Crystal, Symmetry, Functional, Volume per atom [Å³ per atom]
Ti8V4Pd3Au intermetallic, "Cm, No. 8", r2SCAN, 15.2